DFT results

InGaSe2 (Cm)
functional: optB86b-vdW
calculated band gap: 0.4 eV

trigonal Nb2C (P-3m1)
functional: PW91
remark: doubtful
mean Fermi velocity: 2.797 10⁵ m/s

altaite (PbTe), H_{i}[0] center, 32-atom host supercell, Te-rich regime
functional: MACE-MPA-0 (machine-learned potential)
defect formation energy: 0.9 eV

orthorhombic SnCSi22 (Amm2)
functional: r2SCAN
density: 2.645 g/cm³
mean distance to the nearest neighbour: 2.260 Å
lattice constant a: 11.47 Å
lattice constant b: 7.653 Å
lattice constant c: 10.71 Å
mean distance from Sn to its 4 nearest neighbours: 2.536 Å

tetragonal CoNi2Al3 (P4/mmm), (110) surface, 6.0 Å thick film
functional: LDA
remark: doubtful: it includes the strain energy of another functional's geometry
surface energy: 2.2 J/m²

CsKBr2 (P-3m1)
functional: vdW-DF2
remark: doubtful: it includes the strain energy of another functional's geometry
energy of formation: -2.2 eV per atom

CsGaS2-mC16 (C2/c), (001) surface, 13.8 Å thick film
functional: PBE
ionization potential: 5.2 eV

MgSn5O6 (Cm)
functional: PBE+D3(BJ)
mean electron mass: 0.32 electron masses

monoclinic Hf2ZrS6 (C2/m), 2D sheet, 1L nanosheet
functional: vdW-DF-cx
remark: doubtful
mean electron mass: 0.44 electron masses

trigonal BiSbI6 (P312), 2D sheet, 2 monolayers
functional: r2SCAN+D3(BJ)
ionization potential: 6.3 eV

YNbSe4 (P-6m2), neutral Nb-on-Y antisite, 24-atom cell
functional: PBE+D3(BJ)
remark: doubtful
density of states within about 0.4 eV of the Fermi level: 0.687 states/eV per atom

orthorhombic ordered Ge0.25Si0.75 (Amm2), (11-20) biaxial strain, ε_∥ = +0.75%
functional: PBEsol
calculated gap between filled and empty levels: 0.180 eV